DFT results

Fr2Ag3Cl5 [C2/m]
functional: PBEsol
remark: doubtful
harmonic mean of the directional hole effective masses: 1.504 m₀

Mg4ZnSe5 [I4/m]
functional: WC
incompressibility: 67 GPa

Dy2CuAu [Fm-3m]
functional: PBEsol+D3(BJ)+U
N(E) within ~0.2 eV of E_F: 4.093 states/eV per atom
mean carrier speed at the Fermi energy: 0.798 10⁵ m/s
DOS spin polarization near E_F: -87.88 %
max. atomic spin moment m_s: 4.788 Bohr magnetons

zirconium trisulfide (ZrS3) [P21/m]
functional: rVV10
lowest ω_opt(Γ) (< 0 if imaginary): 78.76 cm-1

PbWO5 [Cm], on the lattice of SnWO5
functional: r²SCAN
calculated direct gap E_g,dir: 2.123 eV

BiGaO3 [Pcca], +1.5% biaxial strain in the (010) plane, other dimensions held
functional: HSE06
calculated direct gap E_g,dir: 3.152 eV

BaVN2 [P4/nmm]
functional: HISS
remark: without LO-TO splitting
highest Γ-point phonon frequency: 812 cm-1

Ba4GeP [P4/mmm]
functional: LDA
N(E) within ~0.2 eV of E_F: 0.800 states/eV per atom

antiperovskite tetramanganese nitride, +1.5% uniaxial strain along [001], other dimensions held
functional: r²SCAN
remark: without LO-TO splitting
highest Γ-point phonon frequency: 573 cm-1

Ga3Al2AsSb4 [Imm2], +1.5% uniaxial strain along [010]
functional: PET-OMat-S (machine-learned potential)
lowest ω_opt(Γ) (< 0 if imaginary): 45.21 cm-1

Bi2OS2 [Ibam], +4.5% shear strain between [100] and [001]
functional: r2SCAN+D3(BJ)
remark: without LO-TO splitting
highest Γ-point phonon frequency: 451 cm-1

titanium monotelluride (TiTe) [P-6m2]
functional: AM05
remark: doubtful: it includes the strain energy of another functional's geometry
formation energy per atom: -0.69 eV/atom

Cd2HgSeTeS [C2]
functional: PBEsol+D3(BJ)
average electron effective mass: 0.04 m₀

CsGaAsH [P3m1]
functional: PET-OMat-S (machine-learned potential)
incompressibility: 29 GPa

Hf2MnRh [P4/mmm]
functional: HSE06
volume: 16.4 Å³ per atom

Pb2Sn2Se2STe [Pmmm]
functional: optB86b-vdW
formation energy per atom: -0.50 eV/atom